First-principles data

ZrPtZn5 (P4/mmm) | r²SCAN | field gradient Vzz (Zr) -5.52 ×10²¹ V/m² | field gradient's asymmetry (Zr) 0.00 | quadrupole coupling size (Zr) 23.5 MHz | highest NQR line (Zr) 7.05 MHz
rhombohedral Mn9 W2 Zr1 (R-3m, No. 166) | r²SCAN | field gradient Vzz (Zr) -3.28 ×10²¹ V/m² | field gradient's asymmetry (Zr) 0.38 | quadrupole coupling size (Zr) 13.9 MHz | highest NQR line (Zr) 4.07 MHz | field gradient Vzz (W) 2.78 ×10²¹ V/m² | field gradient's asymmetry (W) 0.20
orthorhombic Ca3 N3 Ru1 (Cmcm, No. 63) | r²SCAN | field gradient Vzz (Ru) -6.06 ×10²¹ V/m² | field gradient's asymmetry (Ru) 0.30 | quadrupole coupling size (Ru) 67.4 MHz | highest NQR line (Ru) 19.9 MHz
monoclinic Hf1 Pd6 Zr5 (C2/m, No. 12) | r²SCAN | field gradient Vzz (Hf) -6.69 ×10²¹ V/m² | field gradient's asymmetry (Hf) 0.80 | quadrupole coupling size (Hf) 545 MHz | highest NQR line (Hf) 109 MHz
monoclinic ordered K1.5Na0.5TcO4 (C2/m, No. 12) | r²SCAN | field gradient Vzz (Na) -0.67 ×10²¹ V/m² | field gradient's asymmetry (Na) 0.10 | quadrupole coupling size (Na) 1.69 MHz | highest NQR line (Na) 0.849 MHz | field gradient Vzz (Tc) 13.4 ×10²¹ V/m² | field gradient's asymmetry (Tc) 0.24
tetragonal Ca1 Pd2 Zn2 (I4/mmm, No. 139) | r²SCAN | field gradient Vzz (Ca) 2.55 ×10²¹ V/m² | field gradient's asymmetry (Ca) 0.00 | quadrupole coupling size (Ca) 2.52 MHz | highest NQR line (Ca) 0.539 MHz | field gradient Vzz (Pd) -5.52 ×10²¹ V/m² | field gradient's asymmetry (Pd) 0.00
Li2PbPdCl8 (P-1) | r2SCAN+rVV10 | field gradient Vzz (Li) 0.092 ×10²¹ V/m² | field gradient's asymmetry (Li) 0.98 | quadrupole coupling size (Li) 0.089 MHz | highest NQR line (Li) 0.051 MHz | field gradient Vzz (Pb) 26.6 ×10²¹ V/m² | field gradient's asymmetry (Pb) 0.67
SrPdIn2 (Cmcm) | r²SCAN | field gradient Vzz (Sr) 5.24 ×10²¹ V/m² | field gradient's asymmetry (Sr) 0.61 | quadrupole coupling size (Sr) 38.7 MHz | highest NQR line (Sr) 6.25 MHz | field gradient Vzz (In) 9.11 ×10²¹ V/m² | field gradient's asymmetry (In) 0.32
Mg3B7O13Cl (F-43c) | r²SCAN | field gradient Vzz (Mg) 4.26 ×10²¹ V/m² | field gradient's asymmetry (Mg) 0.00 | quadrupole coupling size (Mg) 20.5 MHz | highest NQR line (Mg) 6.15 MHz | field gradient Vzz (Cl) 0.00 ×10²¹ V/m²
monoclinic Br12 Fr5 Sb2 (C2/m, No. 12) | r2SCAN+rVV10 | field gradient Vzz (Sb) -1.14 ×10²¹ V/m² | field gradient's asymmetry (Sb) 0.15 | quadrupole coupling size (Sb) 15.0 MHz | highest NQR line (Sb) 4.47 MHz
orthorhombic P1 Rh1 Zr1 (Pnma, No. 62) | r²SCAN | field gradient Vzz (Zr) -3.70 ×10²¹ V/m² | field gradient's asymmetry (Zr) 0.10 | quadrupole coupling size (Zr) 15.8 MHz | highest NQR line (Zr) 4.72 MHz | field gradient Vzz (Rh) -1.11 ×10²¹ V/m² | field gradient's asymmetry (Rh) 0.84
orthorhombic Hg1 Mg1 O4 Pt1 (Imma, No. 74) | r²SCAN | field gradient Vzz (Mg) 1.94 ×10²¹ V/m² | field gradient's asymmetry (Mg) 0.78 | quadrupole coupling size (Mg) 9.36 MHz | highest NQR line (Mg) 2.57 MHz
NbNiPt14 (P4/mmm) | r²SCAN | field gradient Vzz (Nb) -1.75 ×10²¹ V/m² | field gradient's asymmetry (Nb) 0.00 | quadrupole coupling size (Nb) 13.5 MHz | highest NQR line (Nb) 2.25 MHz | field gradient Vzz (Ni) 8.52 ×10²¹ V/m² | field gradient's asymmetry (Ni) 0.00
P2TeO7 (P-1) | r²SCAN | field gradient Vzz (Te) -32.8 ×10²¹ V/m² | field gradient's asymmetry (Te) 0.08
hexagonal Cu1 Sb2 Y6 (P-62m, No. 189) | r2SCAN+rVV10 | field gradient Vzz (Cu) 3.02 ×10²¹ V/m² | field gradient's asymmetry (Cu) 0.00 | quadrupole coupling size (Cu) 16.1 MHz | highest NQR line (Cu) 8.03 MHz | field gradient Vzz (Sb) -2.75 ×10²¹ V/m² | field gradient's asymmetry (Sb) 0.00
orthorhombic Ra1 S2 Se1 V1 (Amm2, No. 38) | r2SCAN+rVV10 | field gradient Vzz (V) -0.92 ×10²¹ V/m² | field gradient's asymmetry (V) 0.82 | quadrupole coupling size (V) 1.15 MHz | highest NQR line (V) 0.229 MHz | field gradient Vzz (Se) -9.76 ×10²¹ V/m² | field gradient's asymmetry (Se) 0.44